First-principles data

Calculations on L11 PtCu (R-3m) with DFT (r2SCAN) yield a mean atomic volume of 14 Å³/atom.